Simulation summary

formula  symmetry  case  functional  remark  result  observed
TiBrCl  P4/nmm  -  DFT (PBEsol)  -  m$_h$* (harmonic average over directions) 2.174 m₀; maximum site-projected spin moment 1.626 Bohr magnetons  -
C49 HfSi$_2$  Cmcm  (001) surface plane, slab thickness = 5.5 Å  DFT (PBE)  doubtful: it includes the strain energy of another functional's geometry  surface formation energy 1.61 J/m^2  -
ordered PdGe$_{0.5}$Si$_{0.5}$  Pmc2$_1$  -  DFT (PBE)  -  density of states within about 0.2 eV of the Fermi energy 0.253 states/eV per atom  -
Hf$_2$ZrTi$_2$N$_5$  Imm2  -  DFT-LDA  -  density of states within about 0.4 eV of the Fermi energy 0.352 states/eV per atom  -
ordered Ta$_{0.5}$Nb$_{0.5}$N  Imm2  (010) surface plane, slab thickness = 8.6 Å  DFT-LDA  -  average nearest-neighbor distance 2.094 Å; distance between the top and bottom atomic planes of the slab 7.022 Å; minimum distance between any two atoms 1.964 Å  -
GaAl4Sb5  Imm2  (100) surface, 6.5 Å film  DFT (PBEsol)  -  surface formation energy 0.65 J/m^2  -
HfPtSi  Pnma  -  MACE-MPA-0 (machine-learned potential)  -  formation energy -1.11 eV/atom  -
Cu$_2$AlGaS$_4$  I$\bar{4}$  -  DFT-LDA  -  average volume per atom 17.7 A^3/atom  -
SiGe$_5$  I$\bar{4}$m2  (100) surface plane, d$_{slab}$ = 6.0 Å, hydrogen termination  DFT-LDA  -  excess energy per unit surface area vs. the bulk and free H$_2$ molecules 0.136 J/m^2  -
CaMg$_2$Sb$_2$  P$\bar{3}$m1  (10$\bar{1}$1) surface plane, slab thickness = 17.7 Å  DFT (PBEsol)  -  surface formation energy 0.81 J/m^2  -
ReAg$_2$Cl$_6$  R$\bar{3}$  two-dimensional (2D) nanosheet, 2L  DFT-LDA  -  IP 6.27 eV  -
H-LaBO$_3$  -  -  DFT (PBE)  -  minimum distance between any two atoms 1.380 Å  -
Ti2Ni2GeSi  Pmn21  -  DFT (PBEsol)  doubtful: it includes the strain energy of another functional's geometry  formation energy -0.82 eV/atom  -
NbSe$_2$  P6$_3$/mmc  two-dimensional (2D) nanosheet, 3L  PBE+D3(BJ)  -  average nearest-neighbor distance 2.592 Å; separation of the outermost nuclei along the surface normal 15.62 Å; mean interlayer distance 6.117 Å  -
MnFeNi  P3m1  -  DFT (PBEsol)  -  formation energy 0.01 eV/atom  -
ordered In$_{0.5}$Al$_{0.5}$N  Pmn2$_1$  neutral indium self-interstitial, supercell size: 32 atoms, reference: pure elements  DFT (PBE)  -  energy of formation 7.54 eV  -
HfMoCN  P3m1  zirconium substitutional on hafnium, site fraction 1/9  r2SCAN+SOC  doubtful: it includes the strain energy of another functional's geometry  ΔE$_{sub}$ 0.05 eV  -
chalcopyrite CuGaS2  I-42d  (110) surface, 11.3 Å film  r2SCAN meta-GGA  -  IP 5.49 eV  -
Mg2Pb  -  (110) film, about 10 Å thick, with Si for the outermost Pb  HSE03  doubtful: the step to a band edge, which was taken from another method's bands, may not hold here  calculated band gap 0.00 eV  -
zinc-blende CdS  F-43m  -  DFT (PBE)  -  bulk modulus K 54 GPa  CdS (wurtzite, P63mc): bulk modulus 62.7 GPa
LiBSe2  P3m1  (11-20) surface, 5.3 Å film  HSE06@PBE  -  IP 5.67 eV  -
Mg$_4$P$_2$Se  P4/mmm  neutral selenium self-interstitial, cell size N$_{atoms}$ = 28  DFT (PBE)  -  maximum displacement of a host atom from its unrelaxed position 0.094 Å  -
C1b MnPtSb  -  neutral missing manganese atom, supercell size: 24 atoms, reference: pure elements  PET-OMat-S (machine-learned potential)  -  energy of formation 0.85 eV  -
ScGaAlN$_3$  P3m1  neutral nitrogen self-interstitial, supercell size: 36 atoms, reference: pure elements  DFT (PBE)  -  energy of formation 2.54 eV  -